Simulation summary

Formula & Symmetry & Case & Functional & Remark & Result \\
\hline
CaRhZn & Imma & - & PET-OMAD-S (machine-learned potential) & - & G_VRH 35.71 GPa; VRH Young's modulus 94.99 GPa; Poisson's ratio (Voigt–Reuss–Hill average) 0.330; polycrystalline P-wave velocity 4.621 km s⁻¹; S-wave velocity of the polycrystalline material 2.329 km s⁻¹; Debye temperature (elastic) 299.4 K \\
Na2Rh & Fm-3m & at 1 GPa & SCAN & - & density of electronic states g(E) within roughly 0.2 eV on either side of the Fermi level 1.798 states/eV per atom; mean magnitude of the group velocity on the Fermi surface 1.025 10⁵ m/s; electron spin polarization in an energy window around EF -93.12 %; maximum atom-resolved spin moment 0.838 Bohr magnetons \\
B2NbO6Rb & R-3 & - & r2SCAN+D3(BJ)-ATM & without LO-TO splitting & highest optical phonon frequency at Γ 1225 1/cm \\
ZrSi2 & Cmcm & -3% biaxial strain in the (001) plane, other dimensions held & HSE & - & lowest ω_opt(Γ) (< 0 if imaginary) 171.4 1/cm \\
TlSe-type In0.5Ga0.5Te & I4/mcm & - & vdW-DF3-opt1 & - & average volume per atom 29.1 Å³/atom \\
CaMgO5Zn3 & Imm2 & - & r²SCAN & - & theoretical direct band gap 1.952 eV \\
ordered Na1.25Li0.75S & Pm & - & BEEF-vdW & - & enthalpy of formation -1.21 eV atom⁻¹ \\
CaS3 & Aea2 & - & vdW-DF3-opt2 & without LO-TO splitting & highest optical phonon frequency at Γ 462 1/cm \\